Calculated properties

At the r2SCAN level, ordered BaZr0.25Ti0.75O3 (I4mm) shows an electron DOS mass m_de of 1.2 m₀, an effective density of states in the conduction band at 300 K of 3.3e+19 per cm³, a ΔE to next CB of 0.16 eV, a hole mass of 1.7 m₀, a hole density-of-states effective mass of 3.1 m₀ and an effective DOS N_v (T = 300 K) of 1.4e+20 per cm³. At the r2SCAN level, BaSrSi (barium strontium silicide) (Pnma) shows an electron DOS mass m_de of 0.22 m₀, an effective density of states in the conduction band at 300 K of 2.6e+18 per cm³, a ΔE to next CB of 0.58 eV, a hole mass of 0.25 m₀, a hole density-of-states effective mass of 0.47 m₀ and an effective DOS N_v (T = 300 K) of 8.1e+18 per cm³.